rev-vdW-DF2 run on scission of surface-bound CCHCC into surface-bound CHC and C2 on the Al/Ir termination of IrAl(110) (remark: this method missed its lab check) finished: activation energy from the adsorbed reactant = 1.13 eV
PBE0-D3(BJ)/SMD//B3LYP-D4 with no outer waters run on aqueous conversion of [Sc(C2H5O7P2)(OH)(H2O)3]⁻ (distorted octahedral, singlet, ligand bound by 2 phosphoryl O, protonated at alcohol O and phosphoryl O) to [Sc(C2H5O7P2)(OH)(H2O)2]⁻ (octahedral, singlet, ligand bound by 3 phosphoryl O, protonated at alcohol O and phosphoryl O), balanced by liquid water; ligand, in any protonation state: 1-hydroxyethane-1,1-diphosphonate (remark: not checked against measurements) finished: ΔG° at 25 °C = 12.0 kJ/mol
r2SCAN+rVV10 run on a free-standing (11-20) film of 10 cation layers cut from wurtzite (P63mc) ZnO, at -2% biaxial strain, bare (remark: not checked against measurements) finished: bulk in-plane stress parallel to the 5.10 Å cell axis at the film's strain (negative if compressive) = -3.66 GPa, σ22 for bulk material strained to match the film (axis 2 in-plane and perpendicular to the 5.10 Å cell edge, tension positive) = -3.00 GPa, in-plane shear stress along the 5.10 Å cell axis (absolute value, bulk reference at the same strain) = 0.01 GPa, tensile surface stress along the 5.10 Å in-plane lattice vector (compression negative) = -0.36 N/m, diagonal component of the surface stress tensor perpendicular to the 5.10 Å lattice vector (tension taken as positive) = 0.18 N/m, shear surface stress along the 5.10 Å cell edge (absolute value) = 0.00 N/m
PBEsol run on rutile TiO2 with 1 Be for Ti and 1 O vacancy in 16 formula units, lowest arrangement found, stress-free, space group P1, the ideal rutile cell's axes a ≤ b (remark: not checked against measurements; the rutile cell is partly reconstructed; the rutile cell can't hold a distortion that may lower it; undoped rutile TiO2 comes out much too soft; includes local shifts around the defects) finished: site-averaged Ti polar displacement δa = 0.004 Å, average polar displacement of Ti along b = 0.010 Å, site-averaged Ti polar displacement δc = 0.052 Å
LAK on r2SCAN geometries run on a-InGaZnO4 obtained at a quenching rate of 270 K ps⁻¹, O atom (bonded to 1 In and 3 Ga; to 1 In and 2 Ga without the defect; 2.51 Å from the defect) at interstitial H (charge -1; as H on metal; nearest metals Ga at 1.7 Å, Zn at 1.8 Å, Zn at 2.6 Å, In at 3.0 Å and Ga at 3.1 Å) (remark: such values missed their lab check; a learned potential made the glass; usually not the lowest form at this charge) finished: nuclear quadrupole coupling constant C_Q of ¹⁷O = -2.23 MHz
RPBE run on an O vacancy near the interface of amorphous SiO2 on monolayer MoS2, 2.5 Å into the amorphous SiO2 from interface 1, total charge 0, reaction: Si-Si + HF → Si-F + H-Si (remark: one path at one site in one model; not checked against measurements) finished: energy of the initial state with respect to the neutral site plus free HF = -0.04 eV, saddle-point energy relative to the neutral site and HF at infinite separation = 0.97 eV, energy of the final state with respect to the neutral site plus free HF = -2.42 eV
r2SCAN run on monoclinic HfO2 (P21/c, #14), S(O)–O(i) pair, net charge -2, at the O lattice position having 3 Hf atoms 2.04 to 2.14 Å away (remark: such values missed their lab check) finished: initial-state O 1s core-level binding energy shift relative to the pristine crystal for an atom 3.3 Å from the defect center = -0.61 eV, initial-state ΔEB(O 1s), defective minus perfect crystal, for a single atom 3.4 Å from the defect centre (lower signed value of 2 site types there) = -0.56 eV, initial-state O 1s core-level shift (CLS, binding-energy scale) from pristine bulk for one atom in the shell 3.4 Å from the defect center, higher in value of the shell's 2 site classes = -0.30 eV, initial-state O 1s core-level binding energy shift relative to the pristine crystal for an atom 3.8 Å from the defect center = -0.49 eV, initial-state O 1s core-level binding energy shift relative to the pristine crystal for an atom 3.9 Å from the defect center = -0.47 eV, initial-state O 1s core-level binding energy shift relative to the pristine crystal for an atom 5.7 Å from the defect center = -0.63 eV
rev-vdW-DF2 run on surface reaction CH3OH* + I* ⟶ CH3O* + HI* on the Mo(110) slab (remark: not checked against measurements) finished: ΔE_rxn (species adsorbed separately) = 0.87 eV
scalar-relativistic Hartree-Fock run on two-atom system of uncharged Na and Ba in free space, zero of energy at infinitely separated atoms, lowest electronic state obtained (remark: not checked against measurements) finished: interaction energy ΔE_int at 0.2 Å = 10693.2 eV, interaction energy ΔE_int at 0.25 Å = 6597.2 eV, interaction energy ΔE_int at 0.3 Å = 4392.1 eV, interaction energy ΔE_int at 0.35 Å = 3051.3 eV, interaction energy ΔE_int at 0.4 Å = 2158.3 eV, interaction energy ΔE_int at 0.45 Å = 1563.2 eV
B2GP-PLYP-D3(BJ)//ωB97X-D3(BJ) run on gas-phase dissociation GaMe(NMe3) → Ga(NMe3) + CH3 (remark: not checked against measurements) finished: ΔE_diss(0 K) = 2.59 eV
HSE06-D3(BJ)//r2SCAN+rVV10 run on Si(111), with one H on each top Si atom, etch step (*Si)3Si• + PF5(g) → (*Si)3SiF + PF4(g) (the dangling bond taking F from PF5), 1.15 nm² cell (remark: its k-points omit Γ, so the gap may be too wide) finished: calculated band gap of the thin slab before the reaction step, including surface states = 1.49 eV, E_HOMO − E_vac of the slab before reaction = -5.30 eV, slab LUMO energy vs. vacuum before the reaction step = -3.80 eV, calculated band gap of the thin slab at the transition state, including surface states = 0.99 eV, calculated gap between the highest occupied and lowest unoccupied levels of the thin slab, surface states included, after the step and loss of any gaseous product = 1.84 eV, vacuum-referenced energy of the slab's highest occupied state after reaction and desorption of any volatile product = -5.50 eV
transition-state theory on ωB97M-V//PBE0-D3(BJ) run on the gas-phase reaction Y(MeCp)3 + NH3 → Y(MeCp)2(NH2) + MeCpH (remark: not checked against measurements; the saddle lies below the separated products; the barrier from the reactants' complex may be much higher) finished: log10(k′/s⁻¹), with k′ the pseudo-first-order rate constant at 100 Pa co-reactant and 200 °C = -4.2, log10(k′/s⁻¹), with k′ the pseudo-first-order rate constant at 100 Pa co-reactant and 300 °C = -2.9, log10(k′/s⁻¹), with k′ the pseudo-first-order rate constant at 100 Pa co-reactant and 400 °C = -2.0
transition-state theory on optB88-vdW//r2SCAN+rVV10 run on bare C54-TiSi2(001) slab, reaction Ru(tmm)(CO)3 → Ru(tmm)(CO)2* + CO* (Ru(tmm)(CO)3 = tricarbonyl(trimethylenemethane)ruthenium) at a full inhibitor layer of acetic acid (bound by AcOH → C2H3O2* + H*; 3.2 per nm²), less one molecule per cell,, at a gas pressure of 10 Pa, in a 1.57 nm² simulation cell (remark: not checked against measurements; a spectator ligand has slipped on or left its metal; from a constrained structure, not a true saddle; its electronic state is in doubt; the slab has a lower form; with estimated vibrations) finished: log10 of the forward rate constant from the adsorbed state (s⁻¹) at 250 °C = 6.0
DD-PBE0 run on an O vacancy holding one H in amorphous In-Ga-Zn oxide (In:Ga:Zn = 3:1:2) (remark: a learned potential made the glass; not checked against measurements) finished: site-to-site variation (standard deviation) of the reaction energy per H, vacancy (q = 0) filled from H2 gas to give the filled vacancy (q = +1), Fermi level at CBM = 0.48 eV, site-to-site variation (standard deviation) of the reaction energy per H, vacancy (q = +2) filled from H2 gas to give the filled vacancy (q = +1), Fermi level at CBM = 0.48 eV
rev-vdW-DF2 run on surface reaction HCOOH* + O* ⟶ HCOO* + OH* on the Ru(0001) slab (remark: not checked against measurements) finished: ΔE_rxn (species adsorbed separately) = -0.34 eV
LAK on r2SCAN geometries run on O-doped GaN (P63mc, 6.25% of N sites substituted, 2.7×10²¹ cm⁻³), periodically repeated neutral dopants, lattice constants fixed at the undoped r2SCAN values, no SOC (remark: the same calculation in HSE06 missed its lab check) finished: Moss–Burstein shift from rigid-band filling of the pure host to the same electron concentration = 2.174 eV, optical mass for the same number of electrons added to the frozen bands of the undoped host = 0.626 m₀, unscreened free-carrier plasma energy from rigid filling of the undoped host's conduction bands to the same electron concentration = 2.46 eV
HSE06 run on regular C-C bond with added 2 H near the interface of SiO2 on the polar faces of 4H-SiC (model 4), Si-face (0001) 4H-SiC under study at interface 1 with SiO2, defect depth 1.1 Å in the 4H-SiC (remark: one site in one model; the defect moves or rebonds away from this site) finished: net spin polarization N↑ − N↓ in charge state +2 = 0.00 μB
RPBE on rescaled r2SCAN geometries run on Cu (Fm-3m), cleavage through a sheet of interstitial H in the (110) plane, 2.77 H per nm² or 1 per 4 primitive cells of the plane, neutral cell, cut between atomic planes 1.26 Å apart finished: change in relaxed work of separation per H atom (bulk-to-surface segregation energy, negative if embrittling) = -0.59 eV, relaxed (W_sep − W_sep,pure)/W_sep,pure = -9.3 %
PBEsol run on single Rh adatom at an A-type step on Rh(111) with 50% Ge in the edge row, at every other site (remark: the adatom is metastable, as it's lower once it enters or rearranges the surface; the added element's arrangement is assumed) finished: nearest-neighbour distance to Ge at the foot of the step = 2.47 Å, Bader net atomic charge at the bottom of the step = -0.08 e, unsigned Hirshfeld atomic spin moment at the foot of the step = 0.00 μB
r2SCAN run on a-InGaZnO (In:Ga:Zn = 10:1:1), O atom (bonded to 4 In; to 3 In without the defect; 3.87 Å from the defect) at an O vacancy (charge +2; the missing O was bonded to 2 In and 1 Zn; nearest metals In at 2.1 Å, Zn at 2.2 Å, In at 2.6 Å, In at 3.3 Å and In at 3.4 Å) (remark: such values missed their lab check; a learned potential made the glass) finished: nuclear quadrupole coupling constant C_Q of ¹⁷O = 3.82 MHz, EFG asymmetry parameter η = 0.64
optB88-vdW//rev-vdW-DF2 run on Al(CH3CH(CH2)CH3)3 adsorbed on Al/Ni-terminated NiAl(110) precovered with 1.8 (Cp) per nm², surface cell area 1.64 nm² (remark: the same calculation in rev-vdW-DF2 missed its lab check on clean surfaces; an adsorbed state may be short-lived; it binds differently on the clean surface) finished: ΔΔE_ads vs. clean surface (positive = weaker binding) = -0.01 eV
RPBE//rev-vdW-DF2 run on CH3CH2C adsorbate on a Ni/Si-terminated NiSi(010) slab (bulk axes b < a < c) (remark: the same calculation in rev-vdW-DF2 missed its lab check) finished: reaction energy of formation from gaseous CH4 and gaseous H2 = 2.86 eV
r2SCAN-D4//ωB97X-D3(BJ) run on the gas-phase ion-pair formation e⁻ + C2H5F → CH2FCH2⁺ (rearranged) + H⁻ + e⁻, parent molecule: fluoroethane (remark: not checked against measurements) finished: 0 K thermochemical threshold energy = 11.22 eV
harmonic transition-state theory on rev-vdW-DF2 run on elementary step AlCl3* + * → AlCl2* + Cl* on Al3Ta(110) with Al termination (remark: this method missed its lab check on barriers) finished: log10 of the forward rate constant in s⁻¹ at 200 °C = 7.5, log10 of the forward rate constant in s⁻¹ at 300 °C = 8.5, log10 of the forward rate constant in s⁻¹ at 400 °C = 9.2, 300 °C reverse rate constant per site at unit coverages, log10(k/s⁻¹) = 11.9, log10 of the reaction probability per incident gas molecule at 300 °C = 0.0
rev-vdW-DF2 run on solid Sn(C8H21N2Si2)2 (C8H21N2Si2 has SMILES CC(=N[Si](C)(C)C)[N-][Si](C)(C)C), molecular crystal, space group Pbcn, 4 formula units per primitive cell finished: mean Sn–N bond distance = 2.342 Å, closest intermolecular H···H contact = 2.21 Å, shortest intermolecular C···H distance = 2.92 Å, closest intermolecular C···C contact = 3.75 Å, shortest intermolecular Sn···C distance = 4.19 Å
HSE06 run on O vacancy in the vicinity of the a-SiO2/a-Hf0.5Zr0.5O2 interface, 5.6 Å from interface 1 in a-Hf0.5Zr0.5O2, coordinated by 3 Zr (remark: one site in one model; the glass itself may hold the carrier; not converged with the cell's size; this method missed its lab check) finished: ε_vert(-1→-2) − E_VBM(a-Hf0.5Zr0.5O2) = 5.45 eV, ionic relaxation energy in charge state -2 after a vertical transition from charge state -1 = 0.68 eV, ε_vert(-2→-1) − E_VBM(a-Hf0.5Zr0.5O2) = 4.08 eV, ionic relaxation energy in charge state -1 after a vertical transition from charge state -2 = 0.69 eV, configuration-coordinate difference ΔQ between the -1 and -2 charge states = 2.7 amu^½ Å
r2SCAN + transition-state theory with r2SCAN vibrations run on Al2Lu (Fd-3m), 0.2 at.% excess Al (remark: this method missed its lab check on diffusion in compounds; a lower path may exist) finished: Arrhenius activation energy of the Al net-transport diffusion coefficient (not the tracer one) at 300 °C = 2.32 eV, log₁₀ of the Al diffusivity for net mass transport (not the tracer diffusivity) in cm²/s at 100 °C = -36.6, log₁₀ of the Al diffusivity for net mass transport (not the tracer diffusivity) in cm²/s at 300 °C = -25.8, log₁₀ of the Al diffusivity for net mass transport (not the tracer diffusivity) in cm²/s at 400 °C = -22.7, D0 of Al for net transport (not tracer diffusion) = 3e-06 cm²/s, activation volume ΔV* of the net-transport diffusion coefficient of Al (not the tracer coefficient) = 1.14 atomic volumes
ωB97X-D3(BJ) run on Ru(tmm)(CO)2 + CH4 → RuH(CH3)(tmm)(CO)2 (oxidative addition, gas phase), tmm: trimethylenemethane (remark: a species has a lower, rearranged form) finished: 298 K reaction entropy at 1 bar = -127.1 J/(mol K), ΔZPE of reaction = -4.7 kJ/mol
rev-vdW-DF2 run on the reaction CHOH* → HCO* + H* on Al/Rh-terminated RhAl(110) (remark: this method missed its lab check) finished: activation energy from the adsorbed reactant = 0.35 eV
PBE0-D3(BJ)//ωB97X-D3(BJ) run on the gas-phase dissociative ionization e⁻ + SiEt(OMe)2 → Si(OMe)2 + C2H5⁺ + 2 e⁻ (remark: not checked against measurements) finished: 0 K thermochemical threshold energy = 9.78 eV
PBE0-D3(BJ)//ωB97X-D3(BJ) run on gas-phase dissociative electron attachment e⁻ + SnMe3(OMe) → SnMe2(OMe) + CH3⁻ (remark: not checked against measurements) finished: 0 K thermochemical threshold energy = 2.90 eV
r2SCAN+rVV10 run on a single Cu adatom on W(110) under 1.5% of biaxial tension (remark: this method missed its lab check on metal adatoms) finished: adsorption energy relative to the free atom (negative = bound) = -3.974 eV